La$_2$GaAl$_2$Ge (space group P$\bar{6}$m2, no. 187) / PET-MAD-S 1.6 (machine-learned potential) / bulk modulus: 64 GPa
HfMo$_5$ (space group Cmmm, no. 65) / DFT-r2SCAN / bulk modulus: 234 GPa